SevenNet-0+D3(BJ) (machine-learned potential) gives Sr2ZrTiO6 (space group P4/mmm) a ΔE_mix vs. Pm-3m SrTiO3 and Pm-3m SrZrO3 of 16.97 meV atom⁻¹.
SevenNet-0+D3(BJ) (machine-learned potential) predicts that Sr4ZrTi3O12 (space group Im-3m) (remark: doubtful: the cell and its end members may not have kept one structure) has a ΔE_mix vs. Pm-3m SrTiO3 and Pm-3m SrZrO3 of 11.70 meV atom⁻¹.